Computed values

magnesium rhenium silicide Mg2Re4Si5 (space group Ibam, no. 72); r²SCAN; signed spin polarisation of the current (majority +, minority −): 0.00 %; minimum plasma energy ħω_p over all directions: 1.29 eV; largest plasma energy ħω_p along any direction: 3.14 eV; ρ × λ: 33.8 10⁻¹⁶ Ω m²; resistivity × electron MFP, best axis: 16.8 10⁻¹⁶ Ω m²; ρλ figure of merit along the least favorable axis: 83.8 10⁻¹⁶ Ω m²